First-principles data

the reaction SiCl3F* → SiCl3* + F* on Co/Si-terminated CoSi2(110) by rev-vdW-DF2 (remark: this method missed its lab check; the path may rise further; only an estimate, as no saddle converged) -> activation energy from the adsorbed reactant 0.70 eV, transition-state energy relative to the gas-phase reactant 0.30 eV
splitting of surface-bound CH$_{3}$CH$_{2}$I into surface-bound C$_{2}$H$_{5}$ and one iodine adatom on iridium (111) precovered with methylcyclopentadienyl at an areal density of 1.9 nm⁻², 1.61 nm² of surface per periodic cell by RPBE//rev-vdW-DF2 (remark: further bonds break past the saddle; the reactant is unbound in this method, so this means little) -> activation energy from the adsorbed reactant 0.61 eV
surface reaction CH$_{3}$CH$_{2}$I(ads) → CH$_{3}$CHI(ads) + H(ads) on Cp-covered Mo(110) (2.3 Cp nm⁻²), 1.75 nm² of surface per periodic cell by optB88-vdW//rev-vdW-DF2 (remark: the same calculation in rev-vdW-DF2 missed its lab check on clean surfaces' barriers; only an estimate, as no saddle converged; a reactant or product has no intact minimum; further bonds break past the saddle) -> activation energy from the adsorbed reactant 0.41 eV
surface decomposition of AlH$_{2}$(CH$_{2}$CHCH$_{2}$)* to AlH(CH$_{2}$CHCH$_{2}$)* + H* on the Al termination of NiAl(100) by optB88-vdW//rev-vdW-DF2 (remark: the same calculation in rev-vdW-DF2 missed its lab check) -> activation energy from the adsorbed reactant 0.43 eV, transition-state energy relative to the gas-phase reactant -2.85 eV
reaction Zr(N(CH3)2)3(Cp)* → Zr(cyclo[CCHCHCHCH])(N(CH3)2)3* + H* on Al-terminated D023-ZrAl3(110) by optB88-vdW//rev-vdW-DF2 (remark: the same calculation in rev-vdW-DF2 missed its lab check) -> activation energy from the adsorbed reactant 1.09 eV, transition-state energy relative to the gas-phase reactant -0.65 eV
splitting of RuCl(CO)$_{3}$* into RuCl(CO)$_{2}$* + CO* on the mixed aluminum/ruthenium-terminated RuAl(110) surface by r2SCAN+rVV10//rev-vdW-DF2 (remark: the same calculation in rev-vdW-DF2 missed its lab check; the slab's lower magnetic state isn't used) -> activation energy from the adsorbed reactant 0.15 eV
the reaction Si2H6* → SiH3SiH2* + H* on Rh(211) precovered with 1.7 acac per nm², 1.78 nm² cell, acac: acetylacetonate by RPBE//rev-vdW-DF2 (remark: it may split as it lands; only an estimate, as no saddle converged; the reactant is unbound in this method, so this means little) -> activation energy from the adsorbed reactant 2.17 eV
the reaction Al(CH2CHCH2)(CH3)2* → Al(CH3)2* + CH2CHCH2* on Al-terminated Ni2Al3(10-11) by RPBE//rev-vdW-DF2 -> activation energy from the adsorbed reactant 0.07 eV, transition-state energy relative to the gas-phase reactant -1.02 eV
SiH$_{2}$I$_{2}$* → SiHI$_{2}$* + H* on Co/Si-terminated CoSi(100) with 0.6 iPr-dad per nm², 1.56 nm² cell, iPr-dad: 1,4-diisopropyl-1,4-diazabutadiene by rev-vdW-DF2 (remark: this method missed its lab check on clean surfaces' barriers; an adsorbed state may be short-lived; it may split as it lands) -> activation energy from the adsorbed reactant 0.23 eV
the reaction Ru(C2H5)Cp(CO)2* → Ru(C2H5)Cp(CO)* + CO* on Ru(10-15) precovered with 8.9 CO per nm², 1.69 nm² cell by r2SCAN+rVV10//rev-vdW-DF2 (remark: the same calculation in rev-vdW-DF2 missed its lab check on clean surfaces' barriers) -> activation energy from the adsorbed reactant 0.79 eV
reaction Ni(CH2CHCH2)(Cp)* → Ni(CH2CHCH)(Cp)* + H* on Ni/Si-terminated NiSi(111) precovered with 1.9 (Cp) per nm², 1.54 nm² of surface per periodic cell by RPBE//rev-vdW-DF2 -> activation energy from the adsorbed reactant 0.92 eV, transition-state energy relative to the gas-phase reactant 0.70 eV
reaction SiCl4* → SiCl3* + Cl* on Si-terminated C54-TiSi2(111) precovered with 3.3 (Cp) per nm², 1.82 nm² of surface per periodic cell by rev-vdW-DF2 (remark: this method missed its lab check on clean surfaces' barriers) -> activation energy from the adsorbed reactant 1.07 eV, transition-state energy relative to the gas-phase reactant 0.66 eV